First-principles data

1H-WSe₂ monolayer, free-standing, with two side-by-side Se vacancies in the upper Se plane and one Nb atom, landing site when arriving from above, periodic 79-atom sheet / r2SCAN+rVV10 / E_HOMO vs. vacuum level on the side with the atom -4.56 eV / ε_LUMO relative to E_vac on the atom's side -4.10 eV
V single atom on defective free-standing 1H-WSe₂ monolayer with a four-atom vacancy (1 W + 3 neighbouring Se) cut from the upper side, landing site when arriving from above, periodic 77-atom sheet / r2SCAN+rVV10 / E_HOMO vs. vacuum level on the side with the atom -5.34 eV / ε_LUMO relative to E_vac on the atom's side -4.95 eV
one Ca atom on free-standing monolayer 1T-PtSe2 with two Se vacancies, one in each face and as close as they can be, where it lands, in a periodic sheet of 46 atoms / r2SCAN+rVV10 / E_HOMO vs. vacuum level on the side with the atom -4.98 eV / ε_LUMO relative to E_vac on the atom's side -4.37 eV
single Pb atom on suspended single-layer 1T-PtSe₂ with one V_Se in the top face, landing site when arriving from above, periodic 47-atom sheet / HSE06+rVV10 on r2SCAN+rVV10 geometries / E_HOMO vs. vacuum level on the side with the atom -5.61 eV / ε_LUMO relative to E_vac on the atom's side -4.71 eV
Pb adatom on freestanding h-BN monolayer with one missing hexagonal ring (six atoms), adsorption site, 66-atom periodic sheet / HSE06+rVV10 on r2SCAN+rVV10 geometries / E_HOMO vs. vacuum level on the side with the atom -5.58 eV / ε_LUMO relative to E_vac on the atom's side -3.18 eV
one Sn adatom on free-standing 1L 1H-MoS₂ with one substitutional Re (Re_Mo), adsorption site, 81-atom periodic sheet / HSE06+rVV10 on r2SCAN+rVV10 geometries / E_HOMO vs. vacuum level on the side with the atom -4.60 eV / ε_LUMO relative to E_vac on the atom's side -4.11 eV
Pd single atom on free-standing 1L 1H-MoS₂ with an opposite-face S divacancy at minimum separation, at 4% biaxial tensile strain, adsorption site, 79-atom periodic sheet / HSE06+rVV10 on r2SCAN+rVV10 geometries / E_HOMO vs. vacuum level on the side with the atom -6.01 eV / ε_LUMO relative to E_vac on the atom's side -4.90 eV
1H-WS₂ monolayer, free-standing, with two side-by-side S vacancies in the upper S plane and one Pb atom, landing site when arriving from above, periodic 79-atom sheet / r2SCAN+rVV10 / E_HOMO vs. vacuum level on the side with the atom -5.18 eV / ε_LUMO relative to E_vac on the atom's side -4.70 eV